Simulation summary

O vacancy near the SiO2/Si0.5Ge0.5(001) interface, Si0.5Ge0.5 coherently strained to Si, within a-SiO2, 2.1 Å beyond interface 2, first shell of 2 Si by TASK (remark: one site in one model; shallow levels aren't counted) → stable charge across the gap of Si0.5Ge0.5 0.00 e